Calculated properties

formula; symmetry; case; method; result
Ba2Sr2InGa3Al4; I4mm, tetragonal; strained +4.5% in shear between [110] and [001]; HSE06 hybrid DFT; "density of states N(E) averaged over approximately EF ± 0.4 eV 0.238 states/eV per atom; energy difference ΔE with respect to the unstrained lattice 4.582 meV/atom; stress in shear 1.176 GPa"
ZrRh5; P2/m, monoclinic; -; LAK; density of states N(E) averaged over approximately EF ± 0.4 eV 0.995 states/eV per atom